Formula & System & Method & Remark & Result \\
\hline
fluorinated monoclinic HfO2(-111) surface with 18.3 F atoms per nm² & one impact of a neutral 50 eV Ar atom, angle of incidence 75° (normal = 0°), 1.62 Å from F 0.6 Å above the top and 1.93 Å from F 1.8 Å above the top, 0 K, depth below the topmost host atom, negative for positions above it & r2SCAN molecular dynamics & one trajectory, not a mean & potential energy gained by the system at time 25.9 fs 0.35 eV; potential energy gained by the system at time 30.1 fs 0.58 eV; potential energy gained by the system at time 51.8 fs 2.70 eV; potential energy gained by the system at time 70.3 fs 8.03 eV; potential energy gained by the system at time 88.8 fs 6.26 eV; potential energy gained by the system at time 113 fs 7.09 eV \\
a-Si3N4 with F and NH after structural rearrangement & one impact of a neutral 50 eV Ar atom, incidence angle 30° to the normal, impact parameters 0.63 Å (N, 1.0 Å below the top) and 1.27 Å (H, 0.8 Å below the top), 0 K, depth zero at the highest host atom, positive inward, negative outward & r2SCAN molecular dynamics & one trajectory, not a mean; a learned potential made the glass & potential energy gained by the system at time 24.2 fs 13.98 eV; potential energy gained by the system at time 28 fs 11.27 eV; potential energy gained by the system at time 51.1 fs 23.77 eV; potential energy gained by the system at time 89.9 fs 29.25 eV; potential energy gained by the system at time 110.1 fs 28.39 eV; potential energy gained by the system at time 146.5 fs 25.73 eV \\